Calculated properties

a-TiZrO4 gate dielectric on 4H-SiC | r2SCAN with hybrid band edges (remark: a learned potential made the glass; this method failed a lab check: barrier for electrons) | conduction-edge offset (TiZrO4 minus 4H-SiC): -0.161 eV
rhombohedral HgIn(10-14)/cubic SrS(100) interface, fit 2 | r2SCAN+rVV10 with HSE06 band edges (remark: this method failed a lab check: a barrier's change between two metals on one substrate) | n-type SBH: 1.23 eV | p-type SBH: 2.19 eV
NbB2 deposited on Si(100) | r2SCAN with HSE06 band edges (remark: this method failed a lab check: a barrier's change between two nitrides or other such compounds on Si or Ge) | n-type SBH: 0.423 eV | p-type SBH: 0.696 eV
Im-3m Nb(100) on P4/nmm BaHCl(001) | r2SCAN+rVV10 with HSE06 band edges (remark: this method failed a lab check: a barrier's change between two metals on one substrate) | n-type SBH: 0.748 eV | p-type SBH: 3.69 eV
α-W(110)/cubic BaF2(111) interface, fit 2 | r2SCAN+rVV10 with HSE06 band edges (remark: this method failed a lab check: a barrier's change between two metals on one substrate) | n-type SBH: 3.57 eV | p-type SBH: 5.26 eV
tetragonal Hf5Te4(110)/trigonal SrZn2P2(0001) interface | r2SCAN+rVV10 with HSE06 band edges (remark: this method failed a lab check: a barrier's change between two metals on one substrate) | n-type SBH: 0.524 eV | p-type SBH: 0.921 eV
cubic YP(100)/cubic InAs(100) interface | r2SCAN+rVV10 with HSE06 band edges (remark: this method failed a lab check: a barrier's change between two metals on one substrate) | n-type SBH: 0.0732 eV | p-type SBH: 0.218 eV
cubic ScS(100)/cubic MgS(100) interface, fit 2 | r2SCAN+rVV10 with HSE06 band edges (remark: this method failed a lab check: a barrier's change between two metals on one substrate) | n-type SBH: 0.590 eV | p-type SBH: 3.24 eV
monolayer PdSe2 on Cd(10-10) | r2SCAN+rVV10 with HSE06 band edges (remark: this method failed a lab check: a barrier's change between two contacts, against spectra) | n-type SBH: 0.663 eV | p-type SBH: 1.58 eV
CaSi2 deposited on Ge(111) | r2SCAN with HSE06 band edges | n-type SBH: 0.558 eV | p-type SBH: 0.0945 eV
1T-PdTe2(0001)/fluorite-type HgF2(111) interface | r2SCAN+rVV10 with HSE06 band edges (remark: this method failed a lab check: a barrier's change between two metals on one substrate) | n-type SBH: 0.0124 eV | p-type SBH: 2.47 eV
cubic ZrB12(110)/rock-salt MgO(100) interface | r2SCAN+rVV10 with HSE06 band edges (remark: this method failed a lab check: a barrier's change between two metals on one substrate) | n-type SBH: 2.00 eV | p-type SBH: 4.69 eV
amorphous Ga0.6Zr0.4O1.24N0.31 on 4H-SiC | r2SCAN with hybrid band edges (remark: a learned potential made the glass; this method failed a lab check: barrier for electrons) | conduction-edge offset (Ga0.6Zr0.4O1.24N0.31 minus 4H-SiC): -0.302 eV
fcc Au(111)/orthorhombic GeSe(100) interface | r2SCAN+rVV10 with HSE06 band edges (remark: this method failed a lab check: a barrier's change between two metals on one substrate) | n-type SBH: 0.814 eV | p-type SBH: 0.517 eV
L21 Co2FeAl(100)/cubic NaBr(100) interface | r2SCAN+rVV10 with HSE06 band edges (remark: this method failed a lab check: a barrier's change between two metals on one substrate) | n-type SBH: 1.15 eV | p-type SBH: 4.19 eV
YSi deposited on ZnS(001) | r2SCAN with HSE06 band edges (remark: this method failed a lab check: a barrier's change between two contacts on one III–V crystal; this method failed a lab check: a barrier's change between two nitrides or other such compounds on Si or Ge) | n-type SBH: 1.08 eV | p-type SBH: 2.28 eV